Computed values

gold [Fm-3m, No. 225], unsupported (100) film with a thickness of 1.24 nm, made, thickness 6 ML, temperature 300 K, current direction [001] by r2SCAN meta-GGA (remark: not checked against measurements) → width-normalized ballistic conductance 12.9 G₀/nm, area-specific ballistic conductance G_bal/A 0.806 ×10¹⁵ S/m², ballistic conductance per unit area normalised by its bulk value 0.929, conductivity normalised by its bulk value at the same constant τ 0.885
tantalum mononitride [P-6m2, No. 187], unsupported (0001) film with a thickness of 1.01 nm, made, 7 atomic layers thick, Ta-terminated top and bottom, current in the [1-100] direction at 300 K by PBEsol + non-self-consistent spin-orbit coupling on rescaled r2SCAN geometries (remark: not checked against measurements; functionals differ widely on its moments) → Sharvin conductance per unit width with E_F shifted by -0.2 eV 9.97 G₀/nm, Sharvin conductance per unit width with E_F shifted by -0.1 eV 9.13 G₀/nm, Sharvin conductance per unit width with E_F shifted by +0.1 eV 6.92 G₀/nm, Sharvin conductance per unit width with E_F shifted by +0.2 eV 5.68 G₀/nm
cobalt monosilicide [P213, No. 198], unsupported (100) film with a thickness of 2.41 nm, made, 44 atomic planes, Co/Si-terminated top and bottom, each cut 0.87 Å above the next Co/Si plane, 300 K, J ∥ higher-σ in-plane <100> axis by PBEsol on rescaled r2SCAN geometries (remark: not checked against measurements; functionals differ widely on its moments) → Sharvin conductance per unit width with E_F shifted by -0.2 eV 8.00 G₀/nm, Sharvin conductance per unit width with E_F shifted by -0.1 eV 5.44 G₀/nm, Sharvin conductance per unit width with E_F shifted by +0.1 eV 5.75 G₀/nm, Sharvin conductance per unit width with E_F shifted by +0.2 eV 6.02 G₀/nm
titanium mononitride [Fm-3m, No. 225], unsupported (100) film with a thickness of 2.33 nm, made, thickness 11 ML, temperature 300 K, current direction [001] by r2SCAN meta-GGA (remark: not checked against measurements) → width-normalized ballistic conductance 33.3 G₀/nm, area-specific ballistic conductance G_bal/A 1.11 ×10¹⁵ S/m², ballistic conductance per unit area normalised by its bulk value 0.986, conductivity normalised by its bulk value at the same constant τ 0.929
cobalt [P63/mmc, No. 194], unsupported (0001) film with a thickness of 0.2 nm, made, conduction along [11-20] at 300 K, thickness of 1 atomic plane by r2SCAN on rescaled PBEsol geometries (remark: not checked against measurements) → width-normalized ballistic conductance 6.24 G₀/nm, area-specific ballistic conductance G_bal/A 2.42 ×10¹⁵ S/m², ballistic conductance per unit area normalised by its bulk value 2.28, conductivity normalised by its bulk value at the same constant τ 2.42, majority-spin ballistic conductance fraction G_maj/(G_maj + G_min) 29 %
NbAs [I41md], free-standing 0.45 nm thick (112) film, 4 atomic layers, unlike faces with the top one Nb-terminated, 300 K, current along [11-1] by PBEsol + non-self-consistent spin-orbit coupling on rescaled r2SCAN geometries (remark: not checked against measurements) → Sharvin conductance per unit width with E_F shifted by -0.2 eV 2.99 G₀/nm, Sharvin conductance per unit width with E_F shifted by -0.1 eV 1.53 G₀/nm, Sharvin conductance per unit width with E_F shifted by +0.1 eV 1.03 G₀/nm, Sharvin conductance per unit width with E_F shifted by +0.2 eV 2.08 G₀/nm
RhAl [Pm-3m], free-standing 1.05 nm thick (110) film, 5 atomic layers, with 8 F atoms/nm² adsorbed in an ordered layer on the top face, 300 K, current along [001] by RPBE on rescaled r2SCAN geometries (remark: not checked against measurements) → Sharvin conductance per unit width with E_F shifted by -0.2 eV 9.36 G₀/nm, Sharvin conductance per unit width with E_F shifted by -0.1 eV 8.54 G₀/nm, Sharvin conductance per unit width with E_F shifted by +0.1 eV 6.71 G₀/nm, Sharvin conductance per unit width with E_F shifted by +0.2 eV 6.49 G₀/nm
elemental silver [Fm-3m, No. 225], unsupported (111) film with a thickness of 0.24 nm, made, conduction along [10-1] at 300 K, thickness of 1 atomic plane by RPBE on rescaled r2SCAN geometries (remark: not checked against measurements) → Sharvin conductance per unit width with E_F shifted by -0.2 eV 2.86 G₀/nm, Sharvin conductance per unit width with E_F shifted by -0.1 eV 2.90 G₀/nm, Sharvin conductance per unit width with E_F shifted by +0.1 eV 2.98 G₀/nm, Sharvin conductance per unit width with E_F shifted by +0.2 eV 3.02 G₀/nm
molybdenum [Im-3m, No. 229], unsupported (110) film with a thickness of 0.45 nm, made, thickness 2 ML, temperature 300 K, current direction [1-1-1] by r2SCAN meta-GGA (remark: not checked against measurements) → width-normalized ballistic conductance 10.1 G₀/nm, area-specific ballistic conductance G_bal/A 1.75 ×10¹⁵ S/m², ballistic conductance per unit area normalised by its bulk value 1.46, conductivity normalised by its bulk value at the same constant τ 1.17
Ir [Fm-3m], free-standing 0.68 nm thick (110) film, 5 atomic layers, with 9.5 O atoms/nm² adsorbed in an ordered layer on the top face, 300 K, current along [1-10] by PBEsol on rescaled r2SCAN geometries (remark: not checked against measurements) → Sharvin conductance per unit width with E_F shifted by -0.2 eV 10.4 G₀/nm, Sharvin conductance per unit width with E_F shifted by -0.1 eV 10.1 G₀/nm, Sharvin conductance per unit width with E_F shifted by +0.1 eV 11.8 G₀/nm, Sharvin conductance per unit width with E_F shifted by +0.2 eV 14.5 G₀/nm
molybdenum phosphide [P-6m2, No. 187], unsupported (0001) film with a thickness of 0.8 nm, made, thickness 5 atomic layers, two Mo-terminated surfaces, plus an ordered top-side H adlayer, areal density 5.5 at./nm², T = 300 K, I ∥ [1-100] by RPBE on rescaled r2SCAN geometries (remark: not checked against measurements; functionals differ widely on its moments) → Sharvin conductance per unit width with E_F shifted by -0.2 eV 7.95 G₀/nm, Sharvin conductance per unit width with E_F shifted by -0.1 eV 8.34 G₀/nm, Sharvin conductance per unit width with E_F shifted by +0.1 eV 6.45 G₀/nm, Sharvin conductance per unit width with E_F shifted by +0.2 eV 6.16 G₀/nm
Al3Sc [Pm-3m], free-standing 0.61 nm thick (100) film, 3 atomic layers, both faces Al-terminated, with 6 N atoms/nm² adsorbed in an ordered layer on the top face, 300 K, current along [011] by r2SCAN meta-GGA (remark: not checked against measurements) → Sharvin conductance per unit width with E_F shifted by -0.2 eV 4.55 G₀/nm, Sharvin conductance per unit width with E_F shifted by -0.1 eV 3.65 G₀/nm, Sharvin conductance per unit width with E_F shifted by +0.1 eV 2.66 G₀/nm, Sharvin conductance per unit width with E_F shifted by +0.2 eV 2.76 G₀/nm
platinum silicide [Pnma, No. 62], unsupported (010) film with a thickness of 1.08 nm, made, thickness 6 ML, temperature 300 K, current direction [001] by PBEsol on rescaled r2SCAN geometries (remark: not checked against measurements) → width-normalized ballistic conductance 4.92 G₀/nm, area-specific ballistic conductance G_bal/A 0.353 ×10¹⁵ S/m², ballistic conductance per unit area normalised by its bulk value 0.888, conductivity normalised by its bulk value at the same constant τ 0.519
CoSi2 [Fm-3m], free-standing 1.23 nm thick (111) film, 12 atomic layers, both faces Si-terminated and cut 0.77 Å above the next Co layer, with 8.2 N atoms/nm² adsorbed in an ordered layer on the top face, 300 K, current along [1-21] by PBEsol on rescaled r2SCAN geometries (remark: not checked against measurements) → Sharvin conductance per unit width with E_F shifted by -0.2 eV 10.9 G₀/nm, Sharvin conductance per unit width with E_F shifted by -0.1 eV 11.3 G₀/nm, Sharvin conductance per unit width with E_F shifted by +0.1 eV 10.3 G₀/nm, Sharvin conductance per unit width with E_F shifted by +0.2 eV 9.12 G₀/nm
tantalum arsenide [I41md, No. 109], unsupported (112) film with a thickness of 0.45 nm, made, asymmetric slab of 4 atomic layers, Ta-terminated top surface, T = 300 K, transport along [11-1] by RPBE on rescaled r2SCAN geometries (remark: not checked against measurements) → Sharvin conductance per unit width with E_F shifted by -0.2 eV 3.06 G₀/nm, Sharvin conductance per unit width with E_F shifted by -0.1 eV 1.13 G₀/nm, Sharvin conductance per unit width with E_F shifted by +0.1 eV 1.13 G₀/nm, Sharvin conductance per unit width with E_F shifted by +0.2 eV 2.27 G₀/nm
TaP [I41md], free-standing 0.66 nm thick (100) film, 4 atomic layers, 300 K, current along [001] by PBEsol on rescaled r2SCAN geometries (remark: not checked against measurements) → width-normalized ballistic conductance 1.96 G₀/nm, area-specific ballistic conductance G_bal/A 0.229 ×10¹⁵ S/m², ballistic conductance per unit area normalised by its bulk value 9.50, conductivity normalised by its bulk value at the same constant τ 7.03